monoclinic Zr3PTe3 in P21/m; r²SCAN+rVV10; formation energy -1.24 eV atom⁻¹
tetragonal Y3Co2Ga in P4/mmm; r2SCAN; formation energy -0.31 eV atom⁻¹
triclinic Ba2PdH2S10O34 in P-1; r2SCAN; formation energy -1.49 eV atom⁻¹
hexagonal Hf4AlC2Se in P-6m2; r2SCAN; formation energy -1.03 eV atom⁻¹
monoclinic CsPrSiO4 in P21/m; r2SCAN; formation energy -3.06 eV atom⁻¹
tetragonal Sr2Cu3AgSn4 in P-4m2; r2SCAN; formation energy -0.35 eV atom⁻¹
PrMg12 in I4/mmm; r2SCAN; formation energy -0.06 eV atom⁻¹
monoclinic Ca2CoNbO6 in P21/c; r²SCAN+U; formation energy -2.79 eV atom⁻¹